r2SCAN predicts that pyrite-type RuS2 has a bulk elastic modulus of 183 GPa.
PBEsol gives Ir2Ag5 (C2/m) a lowest Γ-point phonon frequency excluding acoustic modes (imaginary reported as negative) of 78.47 cm⁻¹.
HSE06 predicts that ordered Hf0.5Zr0.5Ta0.5Nb0.5Ge (#15) has a formation energy of -0.8 eV atom⁻¹.
PBE0 gives KYO2 (#194) a theoretical bandgap energy of 6.5 eV.
DD-r²SCANH gives Li2BaTe2 (#139) a theoretical minimum vertical band gap of 2.405 eV.
PBEsol predicts that NaLaAuP (F-43m) (remark: doubtful) has a direction-averaged optical dielectric constant of 34.27, a lattice thermal conductivity (κxx + κyy + κzz)/3 at 300 K of 0.957 W/m-K, an orientation-averaged phonon thermal conductivity at 300 K for isotopically pure material of 0.957 W/m-K and a static refractive index n(0) averaged over directions of 5.854.
r2SCAN gives ordered Cs0.5Na0.5C (#59) a density of 3.186 g/cc, a mean nearest-neighbour distance of 2.125 Å, a lattice constant a of 4.560 Å, a unit-cell parameter b of 5.551 Å, a c lattice constant of 7.408 Å and a Cs–neighbour distance averaged over the 10 closest atoms of 3.502 Å.
r2SCAN gives ordered Mg0.5Zn0.5O (#31) (biaxially strained by +0.8% in the (001) plane) a volume of 12 Å^3/atom.
PBEsol+DMFT predicts that ordered Hf0.5Zr0.5Co2 (#216) has a largest lasting magnetic moment of any d shell in the paramagnetic regime of 0.247 μB, a maximum short-time (τ = 0) d-shell moment of 1.477 μB and a quasiparticle mass renormalization of 1.417.
PBEsol predicts that ordered Sn0.125Ge0.75Si0.125 (#82) (under biaxial strain of +3% in the (001) plane, other dimensions fixed) has a lowest Γ-point phonon frequency excluding acoustic modes (imaginary reported as negative) of 71.88 cm⁻¹.
PET-OMAD-S (machine-learned potential) predicts that PtZn2Al (#59) has a bulk elastic modulus of 132 GPa.
PBEsol predicts that KMgSbCl6 (#149) has a bulk elastic modulus of 16 GPa.
PBEsol predicts that NiPbF6 (R-3) has a lowest Γ-point phonon frequency excluding acoustic modes (imaginary reported as negative) of 122.6 cm⁻¹.
r²SCAN+D3(BJ) gives Ga3ScO6 (R-3) a hole effective mass (harmonic mean over directions) of 1.817 m0.
AM05 predicts that TaRu3Co2 (#187) has a DOS within ~0.2 eV of EF of 1.153 states/eV per atom, a spin polarization near EF of 10.88 % and a maximum atom-resolved spin moment of 0.944 μB.
PET-OMat-S (machine-learned potential) predicts that IrAl5 (#47) has a lowest Γ-point phonon frequency excluding acoustic modes (imaginary reported as negative) of 108.3 cm⁻¹.
PBEsol gives Y3LuO (Pm-3m) a DOS within ~0.4 eV of EF of 1.045 states/eV per atom and a maximum zone-centre phonon frequency ω_max of the modelled cell of 301.1 cm⁻¹.
HSE06 gives CuAgZnSnS4 (I-4) (remark: doubtful: it includes the strain energy of another functional's geometry) a formation energy of -0.5 eV atom⁻¹.
DD-RSH-CAM gives wolframite-type InNbO4 (under 4 GPa pressure) a theoretical minimum vertical band gap of 6.326 eV.
HSE06 gives BaCaBeSb2 (#36) (biaxially strained by +1.6% in the (100) plane) a theoretical bandgap energy of 0.7 eV.
r²SCAN+rVV10 gives Pb4Ta2O9 (P63/m) a theoretical bandgap energy of 3.0 eV.
HSE06 predicts that Ba2RuZnO6 (Fm-3m) (-1% uniaxial strain along [111]) (remark: not the ground state) has a volume of 13 Å^3/atom.
r2SCAN gives Mn2CoSn (#216) (remark: without LO-TO splitting) a highest phonon wavenumber at q = 0 (without LO–TO splitting) of 245 cm⁻¹.
HISS predicts that Y2IrNiB2N2 (P-4m2) has a theoretical bandgap energy of 0.0 eV.